DFT results

We ran r2SCAN+rVV10 on the etch step (*Ge)GeH3 + HF(g) → *GeH + GeH3F(g) (HF breaking the last Ge-Ge back bond) on H-covered Ge(111) with one adatom bound to each topmost Ge (periodic slab with a lateral area of 1.25 nm²) (remark: this method missed its lab check on barriers) and found that its E<sub>a</sub> (from the adsorbed state) is 1.75 eV, its transition state energy E<sub>TS</sub> referenced to the free reactants is 1.58 eV and its ΔE‡_rev (adsorbed products → TS) is 1.63 eV.